Calculated properties

With r2SCAN+rVV10, we obtain for a gain peak (mostly the symmetric C-H stretch of CH2 bonded to two C) in the infrared difference spectrum (after less before, reacting groups only, field normal to the surface, 20 cm-1 line width) of the step O-H* + Si(nPr)Cl3 → O-Si(nPr)Cl2* + HCl on hydroxylated m-HfO2(-111) (2.3 terminal OH and 2.3 μ-OH per nm²) (1.3 nm² per periodic cell) (remark: such values missed their lab check in r2SCAN+rVV10; the product may have lower forms) a harmonic frequency of 3011 1/cm.
With rev-vdW-DF2, we obtain for the band of the Si-O stretch of OH bonded to Si (mixed with the motion of the slab's own bonds; the lower in wavenumber of 2 such; 2 modes per cell) at the reacting site after the step O-H* + Si(nPr)(OMe)3 → O-Si(nPr)(OMe)2* + MeOH on low-cristobalite SiO2(101) (single-silanol coverage: 4.9 nm⁻²) (1.6 nm² per periodic cell) (remark: such values missed their lab check in r2SCAN+rVV10; the product may have lower forms) a mean harmonic wavenumber weighted by IR intensity of 880 1/cm.
Calculations on Mg_B–C_B in hexagonal boron nitride (at the measured lattice, charge +1, spin 1/2, about C1 symmetry, nucleus: N with 2 B at 1.42 to 1.43 Å and 1 Mg at 1.97 Å, with the most spin) with DFT-HSE06 yield a smallest-magnitude principal value of the ¹⁴N hyperfine tensor of 15.3 MHz, a ¹⁴N HFC principal value Aii (second largest in magnitude) of 17.0 MHz, a largest-magnitude principal value of the ¹⁴N hyperfine tensor of 104 MHz and a core polarisation term of the ¹⁴N isotropic HFCC of -28.8 MHz.
Calculations on SiH3SiH2 on Si-precovered Ru(10-15) (5.9 Si/nm²) (slab cell with a surface area of 1.35 nm²) with rev-vdW-DF2 (remark: an adsorbate has partly split) yield a smallest bond length between Si of the adsorbate and Ru of the surface of 2.33 Å, a smallest bond length between H of the adsorbate and Ru of the surface of 1.70 Å, a maximum Si-H bond length within the adsorbate of 1.80 Å and a Si–Si bond length in the adsorbate of 2.93 Å.
With HSE06-D3(BJ)//r2SCAN+rVV10, we obtain for the etch step F2(g) → F (on a further Si) + F (on the site's neighbour Ge and the site's own Si), with the surface's Ge-Si (the named bond) parted (the first reaction of F2 near the Si-Ge back bond of (*Ge)(*Si)(*SiF)SiF; Ge in place of one of the site's Si neighbours) on Si(100)-(2×1), with one F on each dimer atom (1.18 nm² cell) (remark: its k-points omit Γ, so the gap may be too wide) a computed electronic gap of the starting thin slab model, counting surface states of 1.88 eV, a slab HOMO energy vs. vacuum before the reaction step of -7.11 eV, an energy of the lowest unoccupied state of the initial slab, referenced to vacuum of -5.23 eV and a computed thin-slab band gap including surface states with the products adsorbed of 1.55 eV.
Calculations on V_Ga–N_O in monoclinic gallium(III) oxide (CN(Ga site) = 4 O at 1.84 Å on average, CN(O site) = 3 Ga at 1.87 Å on average, total moment 0 μ_B in the -2 charge state and 1 μ_B in the -3 charge state) with DFT-HSE06 (remark: one charge is never the lowest (negative U); a lower electronic state was found; the pair isn't bound at some charges; other motions may carry the capture; one vibration describes it poorly; the host also self-traps holes; from an extrapolated curve; such barriers missed their lab check, and real ones can be far lower) yield a Marcus barrier for hole capture in charge state -3 of 0.00 eV.
With r2SCAN with HSE06 band edges, we obtain for Be_Ba in rhombohedral BTO (R3m, #160) a lowest charge state that is stable of 0.00 e.
With DFT-HSE06, we obtain for Au_Ga in hexagonal gallium nitride (charge -1, spin 1/2, about C3v symmetry, nucleus: Ga with 4 N at 1.88 to 1.96 Å, 3.21 Å from the atom with the most spin, mean of 6 alike) (remark: the isotropic part lacks core polarization) a smallest-magnitude principal value of the ⁶⁹Ga hyperfine tensor of -3.95 MHz, an intermediate-magnitude principal value of the ⁶⁹Ga hyperfine tensor of -4.89 MHz and a ⁶⁹Ga principal hyperfine coupling constant (largest in magnitude) of -5.17 MHz.
With binary-encounter-Bethe (BEB) theory on G0W0 levels//ωB97X-D3(BJ), we obtain for gaseous Ta(NtBu)Cl (name: (tert-butylimido)chlorotantalum) (remark: not checked against measurements; spin-contaminated) a maximum total electron ionization cross section σ_max of 23.2 Å² and an electron kinetic energy at the ionisation cross-section peak (E_peak) of 68 eV.
Calculations on Na_Nb in B-niobium(V) oxide (C2/c, #15) with DD-RSH-CAM yield an acceptor level (−1/0) above Ev of 2.12 eV, an acceptor level (−1/0) below Ec of 2.70 eV, a transition level (−4/−1) above Ev of 2.47 eV and a transition level (−4/−1) below Ec of 2.35 eV.
With r2SCAN+rVV10, we obtain for a freestanding ZrO2 membrane with (010) faces and 6 cation layers, derived from the polar oIII polymorph (Pca2_1) (polar axis c, bare 2×1 supercell (54 Å²), 2 Al_Zr and 1 V_O in the middle layers) (remark: not checked against measurements; the doped film is only metastable) a mean change on doping in the bond vectors of cation layer 1, counted from the surface, mean of both faces of 0.20 Å, a mean change on doping in the bond vectors of cation layer 2, counted from the surface, mean of both faces of 0.45 Å and a mean change on doping in the bond vectors of cation layer 3, counted from the surface, mean of both faces of 0.56 Å.
Calculations on an O atom (bonded to 1 Ga and 2 Zn; 3.56 Å from the defect) at interstitial H (charge -1; as H on metal; nearest metals In at 1.8 Å, In at 1.9 Å, Zn at 3.0 Å, In at 3.2 Å and Ga at 3.2 Å) in amorphous InGaZnO_x (In/Ga/Zn molar ratio 3/2/1) with DFT-r2SCAN (remark: not checked against measurements; a learned potential made the glass; usually not the lowest form at this charge; includes a lasting rearrangement of the glass; without the cell's charged background, about 0.2 eV higher per unit of positive charge; with the core hole its sign may differ) yield an initial-state O 1s core-level binding energy shift relative to the O average in the defect-free film of -0.04 eV and an initial-state ΔBE(O 1s) vs. the same atom without the defect of -0.06 eV.